DFT results

Pb3SnTi2O9 in Cmm2 | PBE+U | average volume per atom 13.7 Å³/atom
Al4PAs3 in Pmm2, on the lattice of Ga4PAs3 | GGA-PBEsol | theoretical E_gap 1.17 eV